First-principles data

B2GP-PLYP-D3(BJ)//ωB97X-D3(BJ) predicts that gas-phase NH2 fragmenting into NH and atomic hydrogen (remark: not checked against measurements) has a ΔE_diss(0 K) of 3.89 eV.
r2SCAN-D4//ωB97X-D3(BJ) gives the gas-phase dissociation AlMe(SiMe3) → Al(SiMe3) + CH3 (remark: not checked against measurements) a ΔE_diss(0 K) of 2.36 eV.
ωB97M-V//ωB97X-D3(BJ) gives the gas-phase dissociation OiPr → iPr + O (parent molecule: isopropoxyl radical) (remark: not checked against measurements) a ΔE_diss(0 K) of 3.97 eV.
B2GP-PLYP-D3(BJ)//ωB97X-D3(BJ) predicts that the gas-phase dissociation BCl3(PMe3) → BCl2(PMe3) + Cl (remark: not checked against measurements) has a ΔE_diss(0 K) of 4.64 eV.
PBE0-D3(BJ)//ωB97X-D3(BJ) gives the dissociation of gaseous NbBr into Nb and Br atoms (remark: not checked against measurements; includes a large, rough spin-orbit shift) a ΔE_diss(0 K) of 3.86 eV.
B2GP-PLYP-D3(BJ)//ωB97X-D3(BJ) gives the gas-phase dissociation ZnCl(OEt) → ZnCl + OEt (remark: not checked against measurements; a structure keeps a stray imaginary mode) a ΔE_diss(0 K) of 3.52 eV.
PBE0-D3(BJ)//ωB97X-D3(BJ) gives the gas-phase dissociation tBuCOOH → CH3C(CH2)(CH3)C(O)OH + H (parent molecule: pivalic acid) (remark: not checked against measurements) a ΔE_diss(0 K) of 4.18 eV.
PBE0-D3(BJ)//ωB97X-D3(BJ) gives gas-phase Si(CF3)Cl3 fragmenting into Si(CF3)Cl2 and atomic chlorine (remark: not checked against measurements) a ΔE_diss(0 K) of 4.62 eV.